Calculations on tetragonal As5In6KTe2 [P-4m2, tetragonal] with DFT (r2SCAN) yield a formation energy from the elements of -0.52 eV per atom.